First-principles data

According to DFT (r2SCAN), TiTaMoIr [F4̄3m, cubic] has a compression modulus of 250 GPa.
At the DFT (r2SCAN) level, Ti₂NbGe₆ [C222, orthorhombic] shows a principal component of the electric field gradient at the titanium site of 0.79 ×10²¹ V/m², a Ti-site field-gradient asymmetry parameter of 0.71, an absolute value of the nuclear quadrupole coupling constant of titanium of 4.74 MHz, a highest ν_NQR(Ti) of 0.961 MHz, a principal component of the electric field gradient at the niobium site of -1.27 ×10²¹ V/m² and a Nb-site field-gradient asymmetry parameter of 0.11.
At the DFT (r2SCAN) level, La₂ZnAl₃ [Fmmm, orthorhombic] shows a nearest-neighbour bond length d(Zn–Al) of 2.63 Å, a first-neighbor distance r(Al–Al) of 2.65 Å, a nearest-neighbour bond length d(La–Zn) of 3.31 Å and a nearest-neighbour bond length d(La–Al) of 3.32 Å.
According to r²SCAN+rVV10, In3(BF4)F2 [Cmcm] has a nearest-neighbour bond length d(B–F) of 1.39 Å and a nearest-neighbour bond length d(In–F) of 2.42 Å.
At the DFT (r2SCAN) level, ScMg₂Zr [P4/mmm, tetragonal] shows a Sc 3d partial density of states at the Fermi level per eV per Sc atom of 1.20 and a Zr 4d partial density of states at the Fermi level per eV per Zr atom of 1.36.
According to r²SCAN+U, CaTi4O8 [P-1] has a me* of 2.10 m0.
At the DFT (r2SCAN) level, Ca2Al3Si [R-3m] shows an absolute value of the nuclear quadrupole coupling constant of aluminum of 5.81 MHz, a highest ν_NQR(Al) of 1.67 MHz, a principal component of the electric field gradient at the silicon site of 2.10 ×10²¹ V/m² and a Si-site field-gradient asymmetry parameter of 0.00.
According to r²SCAN+rVV10 shifted to the HSE06 gap, C₁₁H₁₂N₂O₂ [P1̄, triclinic] has a refractive index in the long-wavelength limit of 1.76, an electronic contribution to the dielectric constant of 3.10, a refractive index at 589 nm of 1.81, a zero-frequency electronic birefringence Δn(0) of 0.366, a birefringence value (Δn) at λ = 589 nm of 0.418 and an Abbe coefficient of 23.
At the DFT (r2SCAN) level, Sr₂MgRh₄As₃ [P4̄m2, tetragonal] shows a plasma frequency of 3.26 eV, a Fermi velocity vF (rms) of 3.50 ×10⁵ m/s, a ρ0λ product of 19.6 ×10⁻¹⁶ Ω m², a minimum plasma energy ħω_p of 3.17 eV, a maximum plasma frequency of 3.30 eV and a ρ × λ (best axis) of 19.0 ×10⁻¹⁶ Ω m².
At the DFT (r2SCAN) level, Ca₂Ni₄RhGe₃ [P4̄m2, tetragonal] shows a stiffness matrix element C11 of 163 GPa, a stiffness matrix element C12 of 64.2 GPa, a stiffness matrix element C13 of 107 GPa, a stiffness matrix element C33 of 168 GPa, a stiffness matrix element C44 of 48.4 GPa and a stiffness matrix element C66 of 31.5 GPa.
At the DFT (r2SCAN) level, Y₄SiPS₂ [P2/m, monoclinic] shows a principal component of the electric field gradient at the silicon site of -0.20 ×10²¹ V/m², a Si-site field-gradient asymmetry parameter of 0.59, a principal component of the electric field gradient at the phosphorus site of 0.80 ×10²¹ V/m² and a P-site field-gradient asymmetry parameter of 0.43.
According to DFT (r2SCAN), FeIr₆Zn [P4/mmm, tetragonal] has a mean net atomic charge of Fe from Bader analysis of 0.93 e, a mean net atomic charge of Ir from Bader analysis of -0.28 e and a mean net atomic charge of Zn from Bader analysis of 0.74 e.